DFT results

rhombohedral Rb2Ti(IO3)6 [R-3, #148]
functional: HSE06
calculated E_gap: 4.00 eV